With SevenNet-0+D3(BJ) (machine-learned potential), we obtain for In2Ga5N7 in I-4m2, No. 119 a ΔHf of -0.41 eV atom⁻¹.
With DFT-PBEsol, we obtain for In3Ga2Sb3As2 in Imm2, No. 44 a ΔHf of -0.12 eV atom⁻¹.
Calculations on SrCaHf2O6 in P4/mmm, No. 123 with vdW-DF-cx yield a ΔHf of -3.55 eV atom⁻¹.
Calculations on Pb2Si3Ge5 in I-4m2, No. 119 with SCAN (remark: doubtful: it includes the strain energy of another functional's geometry) yield a ΔHf of 0.16 eV atom⁻¹.
Calculations on Sc5YN6 in C2/m with DFT-PBEsol yield a ΔHf of -2.00 eV atom⁻¹.
Calculations on In4P3Sb in R3m with DFT-PBEsol yield a ΔHf of -0.13 eV atom⁻¹.
Calculations on HfSiSe4 in P-4m2, No. 115 with DFT-PBEsol yield a ΔHf of -0.51 eV atom⁻¹.
With PET-OMat-S (machine-learned potential), we obtain for TaVN2 in Imm2, No. 44 a ΔHf of -1.21 eV atom⁻¹.